- bare NiAl(110) surface, surface Ni atom (bonded to 6 Al and 3 Ni, and to Ti of the adsorbate; 0.2 Å below the adsorbate-free surface's top heavy atom) beside intact adsorbed TiF4, surface concentration Γ = 1.08 nm⁻²: r2SCAN+rVV10 shortest Ni–Al bond 2.34 angstrom, length of the longest nickel–aluminum bond 2.63 angstrom, shortest Ni–Ni bond length 2.70 angstrom, longest Ni-Ni bond distance 2.77 angstrom, d(Ni–Ti_ads) 2.24 angstrom